compound & symmetry & system & method & calculated band gap E_g [eV] \\
\hline
orthorhombic AgBiSF₂(100) slab & Cmcm, #63 & 3.8 Å thin film & DFT-HSE06 & 4.22 \\
rhombohedral Ta₅Nb & R3̄m, #166 & - & DFT-r2SCAN & 0.00 \\
tetragonal Mg₃Si₂ & P4/mbm, #127 & - & DFT-HSE06 & 0.00 \\
CoSeS & P3m1 & sheet, 3 layers & TM & 0.00 \\